Computed values

the gas-phase dissociation LaCl2(SMe) → LaCl2 + SMe by PBE0-D3(BJ)//ωB97X-D3(BJ) (remark: not checked against measurements) -> BDE(0 K) 3.66 eV
the gas-phase dissociation SnMe(NMe2)2 → SnMe(NMe2) + NMe2 by B2GP-PLYP-D3(BJ)//ωB97X-D3(BJ) (remark: not checked against measurements) -> BDE(0 K) 1.01 eV
cleavage of the MoFCl3–Cl bond in gas-phase MoFCl4 by PBE0-D3(BJ)//ωB97X-D3(BJ) (remark: not checked against measurements) -> BDE(0 K) 2.09 eV
gas-phase dissociation AlH2(nBu) → AlH(nBu) + H by B2GP-PLYP-D3(BJ)//ωB97X-D3(BJ) (remark: not checked against measurements) -> BDE(0 K) 3.53 eV
YCl2(SH) → YCl2 + SH (gas phase) by r2SCAN-D4//ωB97X-D3(BJ) (remark: not checked against measurements) -> BDE(0 K) 4.00 eV
gas-phase dissociation WF5(OtBu) → WF5 + OtBu by r2SCAN-D4//ωB97X-D3(BJ) (remark: not checked against measurements) -> BDE(0 K) 4.29 eV
the gas-phase dissociation NbS → Nb + S by B2GP-PLYP-D3(BJ)//ωB97X-D3(BJ) (remark: not checked against measurements) -> BDE(0 K) 5.57 eV
the gas-phase dissociation GaMe2I → GaMe2 + I by PBE0-D3(BJ)//ωB97X-D3(BJ) (remark: not checked against measurements) -> BDE(0 K) 3.44 eV
cleavage of the Zr(NH2)–Cl bond in gas-phase ZrCl(NH2) by PBE0-D3(BJ)//ωB97X-D3(BJ) (remark: not checked against measurements; a ground state's spin is unsure) -> BDE(0 K) 5.35 eV
the gas-phase dissociation InMe3(SMe2) → InMe2(SMe2) + CH3 by B2GP-PLYP-D3(BJ)//ωB97X-D3(BJ) (remark: not checked against measurements) -> BDE(0 K) 2.76 eV
gas-phase dissociation ZnEt(NiPr2) → ZnEt + NiPr2 by PBE0-D3(BJ)//ωB97X-D3(BJ) (remark: not checked against measurements) -> BDE(0 K) 2.90 eV
cleavage of the SiCl2(OAc)–Cl bond in gas-phase SiCl3(OAc) by ωB97M-V//ωB97X-D3(BJ) (remark: not checked against measurements) -> BDE(0 K) 4.83 eV
gas-phase reaction Ni(allyl) → Ni + allyl by ωB97M-V//ωB97X-D3(BJ) (remark: not checked against measurements) -> BDE(0 K) 2.01 eV
cleavage of the TiF2Cl–F bond in gas-phase TiF3Cl by CCSD(T)//ωB97X-D3(BJ) (remark: not checked against measurements; some of this molecule's thresholds have a large triples correction) -> BDE(0 K) 5.66 eV
cleavage of the Al(SiH3)–Cl bond in gas-phase Al(SiH3)Cl by PBE0-D3(BJ)//ωB97X-D3(BJ) (remark: not checked against measurements) -> BDE(0 K) 3.91 eV
gas-phase dissociation Hf(NH2)(NMe2) → Hf(NH2) + NMe2 by PBE0-D3(BJ)//ωB97X-D3(BJ) (remark: not checked against measurements) -> BDE(0 K) 3.84 eV
separation of gas-phase Cu(NH2) into neutral Cu and NH2 fragments by PBE0-D3(BJ)//ωB97X-D3(BJ) (remark: not checked against measurements) -> BDE(0 K) 2.39 eV
gas-phase dissociation Si(OMe)3(OEt) → Si(OMe)3 + OEt by B2GP-PLYP-D3(BJ)//ωB97X-D3(BJ) (remark: not checked against measurements; a structure keeps a stray imaginary mode) -> BDE(0 K) 5.31 eV
the gas-phase dissociation Nb(NtBu)(NEt2) → Nb(NEt2) + NtBu by r2SCAN-D4//ωB97X-D3(BJ) (remark: not checked against measurements; a ground state's spin is unsure) -> BDE(0 K) 4.95 eV
gas-phase dissociation TeEtCl → TeCl + C2H5 by B2GP-PLYP-D3(BJ)//ωB97X-D3(BJ) (remark: not checked against measurements) -> BDE(0 K) 2.15 eV
gas-phase dissociation Zr(MeCp)Me(OMe) → Zr(MeCp)Me + OCH3 by B2GP-PLYP-D3(BJ)//ωB97X-D3(BJ) (remark: not checked against measurements) -> BDE(0 K) 5.21 eV
Zn(NH2)2 → Zn(NH2) + NH2 (gas phase) by B2GP-PLYP-D3(BJ)//ωB97X-D3(BJ) (remark: not checked against measurements) -> BDE(0 K) 3.60 eV
the gas-phase dissociation GaFI2 → GaI2 + F by PBE0-D3(BJ)//ωB97X-D3(BJ) (remark: not checked against measurements) -> BDE(0 K) 4.86 eV
separation of gas-phase In(CF3) into neutral In and CF3 fragments by ωB97M-V//ωB97X-D3(BJ) (remark: not checked against measurements) -> BDE(0 K) 2.51 eV
dissociation of gaseous FeH into Fe and H atoms by CCSD(T)//ωB97X-D3(BJ) (remark: not checked against measurements; spin-contaminated) -> BDE(0 K) 1.77 eV
the gas-phase dissociation SiH3(dmp) → SiH3 + dmp, dmp: 3-dimethylaminopropyl by CCSD(T)//ωB97X-D3(BJ) (remark: not checked against measurements) -> BDE(0 K) 3.66 eV
gas-phase dissociation MoO2Cl(NEt2) → MoO2(NEt2) + Cl by B2GP-PLYP-D3(BJ)//ωB97X-D3(BJ) (remark: not checked against measurements) -> BDE(0 K) 4.53 eV
gas-phase dissociation NbMe3 → NbMe2 + CH3 by ωB97M-V//ωB97X-D3(BJ) (remark: not checked against measurements) -> BDE(0 K) 2.80 eV
the gas-phase dissociation SbH2(NMe2) → SbH2 + NMe2 by r2SCAN-D4//ωB97X-D3(BJ) (remark: not checked against measurements) -> BDE(0 K) 1.79 eV
cleavage of the RhS–S bond in gas-phase RhS2 by r2SCAN-D4//ωB97X-D3(BJ) (remark: not checked against measurements; a ground state's spin is unsure; a species has a lower, rearranged form) -> BDE(0 K) 3.77 eV
cleavage of the CF3CF2CFCF2CF3–F bond in gas-phase C5F12, parent molecule: perfluoropentane by B2GP-PLYP-D3(BJ)//ωB97X-D3(BJ) (remark: not checked against measurements) -> BDE(0 K) 4.71 eV
cleavage of the OsOF–O bond in gas-phase OsO2F by PBE0-D3(BJ)//ωB97X-D3(BJ) (remark: not checked against measurements) -> BDE(0 K) 6.06 eV